Calculated properties

PBEsol ΔSCF on r2SCAN+rVV10 geometries predicts that a Hf atom (in C4H12HfN2; bonded to 2 N, and to N of the surface) of the adsorbed product of the step Hf(NMe2)3* → Hf(NMe2)2* + NMe2* (earlier: Hf(NMe2)4 dissociates at its bond to NMe2) on clean (100) surface of TiN (coverage 0.86 per nm²) (remark: not checked against measurements; the program warned about the relaxation's electronic state; the product may have lower forms; less sure for a transition metal in a compound) has a core-level Hf 4f7/2 binding-energy shift (relative to Hf bonded to 4 N in gaseous Hf(NMe2)4, after adding the adsorbate-free surface's work function) of -2.32 eV. HSE06 predicts that a regular Si-Ge bond near the interface of SiO2 on Ge(001) (0.2 Å into the amorphous SiO2 from interface 2, total charge 0, reaction: Si-Ge + H2O → Si-OH + H-Ge) (remark: one path at one site in one model; the bonds that change differ from those named; not checked against measurements) has a forward barrier of 1.02 eV, a reverse barrier of 0.97 eV and a reaction energy (final less initial state) of 0.05 eV. RPBE on r2SCAN geometries predicts that Ti at the Ni position in Al3Ni2 in P-3m1 (rich limits set by the pure elements or spontaneous vacancies, ignoring other compounds) (remark: not checked against measurements) has a solution energy (Ni-rich, Ti from bulk Ti) of 2.75 eV and a solution energy (Al-rich, Ti from bulk Ti) of 1.27 eV. r2SCAN with a full core hole predicts that an O atom (of a hydroxyl; neighbours Zn at 2.00 Å (which has 4 O), In at 2.17 Å (6 O), In at 2.24 Å (6 O); H at 1.020 Å; 1.02 Å from the defect) at interstitial H (charge +1; as a hydroxyl; nearest metals Zn at 2.3 Å, Zn at 2.4 Å, In at 2.4 Å, Zn at 2.4 Å and In at 2.8 Å) in a-InZnO (In:Zn = 1:2) (1 eV broadening, energy scale calibrated to ZnO's measured peak) (remark: such values missed their lab check; a learned potential made the glass) has an onset of the O K-edge absorption (where the cross-section reaches 0.25 Mb) of 533.31 eV, a centroid of the O K-edge absorption (over 528 to 548 eV) of 539.55 eV, a peak energy of the O K-edge absorption (1st of 2 peaks) of 535.0 eV and a peak energy of the O K-edge absorption (2nd of 2 peaks) of 539.8 eV. TASK gives Mg on Hf's site near the interface of amorphous HfO2 on amorphous SiO2 (0.2 Å into the amorphous SiO2 from interface 2, at a site bonded to 7 O) (remark: one site in one model; a metastable level in HSE06; not converged with the cell's size; the same calculation in HSE06 missed its lab check) a transition level above valence band of amorphous HfO2 (-1/-2) of 0.33 eV. r2SCAN+rVV10 predicts that the etch step (*O)SiF3 + HF(g) + NH3(g) → *OH + NH3(g) + SiF4(g) (HF breaking the last Si-O back bond, with NH3 as the proton's relay; once the site has reacted with 2 HF) on amorphous SiO2 with 1.4 free OH per nm² (at the Si that starts bonded to F at 1.56, F at 1.57, F at 1.58 and O at 1.59 Å, whose 1.59 Å bond breaks, 1.45 nm² cell) (remark: not checked against measurements; one patch of a glass that a learned potential made; one site of one small amorphous model; the surface is metastable, as it has a lower form) has a co-adsorption energy of both molecules before reaction (negative if bound) of -1.43 eV, a reaction energy (from the separated reactants to the separated products) of -0.04 eV, a reaction energy (from the separated reactants to the separated products, at the best site found) of -0.12 eV, a reaction energy (from the separated reactants to the adsorbed products, before desorption) of -1.28 eV and a desorption energy of both gaseous products of 1.25 eV. HSE06 gives interstitial O near the interface of SiO2 on Si3N4 (1.5 Å into the amorphous Si3N4 from interface 2, bonded to 3 Si at charge +2, bonded to 2 Si at charge -2) (remark: one site in one model; the defect moves or rebonds away from this site; its depth differs with its charge; this method missed its lab check; includes rebonding) a mass-weighted displacement ΔQ between the charge states (0/-2) of 16.2 amu^½ Å. r2SCAN+rVV10 on r2SCAN geometries gives an extra Ti atom in amorphous AlN (charge +1, mean over cells) (remark: not checked against measurements; a learned potential made the glass; charge or spin leaves the guest in some cells; a lower path may be missing) a barrier to migrate 10 Å from its lowest site of 3.63 eV. RPBE on rescaled r2SCAN geometries gives an unsupported nanowire of diameter 1.26 nm with its axis along [111], made of AlSc in Pm-3m (38 atoms per repeat, as Al19Sc19) (remark: partly reconstructed from the ideal cut; functionals differ widely on its moments) a largest atomic magnetic moment of 0.11 μB, a lowest atomic magnetic moment (negative if opposed to the largest) of -0.05 μB and a net sum of the atomic magnetic moments (per 38-atom cell) of 1.57 μB. RPBE on r2SCAN geometries gives Sb interstitial migration in Mo2C in Pbcn (axes a < c < b) (remark: not checked against measurements) a migration barrier (along [001]) of 0.87 eV, a migration barrier (in all three dimensions) of 2.14 eV and a solution energy at the highest saddle (against bulk Sb) of 8.25 eV. optB88-vdW//rev-vdW-DF2 gives AlH(CH3)2 adsorbed on the Cl-precovered (5.9 nm⁻²), Al/Rh-terminated RhAl(110) surface (1.01 nm² cell) (remark: the same calculation in rev-vdW-DF2 missed its lab check on clean surfaces; a bond is so stretched that an adsorbate may be little more than its pieces; the layer rearranges into a higher form than its reference, and a lower one may exist; it may split as it lands) an adsorption energy (negative if bound) of -2.10 eV and a change in adsorption energy from the clean surface (positive if weaker) of 0.26 eV. r2SCAN gives Ag diffusion along the coincidence interface between Ir (111) and the O-terminated (0001) face of α-quartz SiO2 (matched at 13:4 surface cells, rotated by 13.9°, SiO2 strained by -0.4% and -0.4%) (remark: this method missed its lab check; an idealized interface) an energy of the substitutional Ag above the most stable state of Ag there of 0.00 eV, an energy of the pair of substitutional Ag and a vacancy on Ir sites above the most stable state of Ag there of 0.07 eV and an energy of the Ag interstitial or interstitialcy above the most stable state of Ag there of 0.61 eV.